Simulation summary

DFT (LDA) run on MgTiAuLi (space group F-43m) finished: hole eff. mass (directional harmonic avg.) = 1.686 mₑ
DFT (LDA) run on Rb2TiCl2Br4 (space group C2/m) (remark: doubtful) finished: hole eff. mass (directional harmonic avg.) = 2.000 mₑ
hybrid DFT (HSE06) run on Ba2BiInO6 (space group R-3) (remark: doubtful) finished: hole eff. mass (directional harmonic avg.) = 0.616 mₑ
DFT (r2SCAN) run on MgInAlTe4 (space group I-4) finished: hole eff. mass (directional harmonic avg.) = 0.359 mₑ
OFR2 run on BaBi2O2SrTe3 (space group Cm) finished: hole eff. mass (directional harmonic avg.) = 0.316 mₑ
DFT (PBEsol) run on F4Gd3O4Y (space group Cm) (remark: doubtful) finished: hole eff. mass (directional harmonic avg.) = 1.758 mₑ
LDA (VWN) run on LaLiTe2 (space group R-3m) finished: hole eff. mass (directional harmonic avg.) = 0.691 mₑ
optB86b-vdW run on Ge4S2SnTe3 (space group Cm) finished: hole eff. mass (directional harmonic avg.) = 0.123 mₑ
SG4 run on GaTaO4 (gallium tantalate) (space group Cmmm) finished: hole eff. mass (directional harmonic avg.) = 1.769 mₑ, Hill-averaged shear modulus GH = 99.95 GPa, Hill-averaged Young's modulus = 257.7 GPa, Hill-averaged Poisson ratio = 0.289, isotropic aggregate VP = 6.506 km/s
DFT (PBEsol) run on AlNbO6Sn2 (space group Pmm2) (remark: doubtful: it relaxed to a cell whose proportions differ from the given one's by over 8%) finished: hole eff. mass (directional harmonic avg.) = 0.429 mₑ
DFT (r2SCAN) run on Cd4As3P5 (space group P2) (remark: doubtful) finished: hole eff. mass (directional harmonic avg.) = 0.671 mₑ
DFT (PBEsol) run on Na2YSbO4 (space group P2/m) finished: hole eff. mass (directional harmonic avg.) = 0.955 mₑ, Hill-averaged shear modulus GH = 47.44 GPa, Hill-averaged Young's modulus = 119.8 GPa, Hill-averaged Poisson ratio = 0.263, isotropic aggregate VP = 5.548 km/s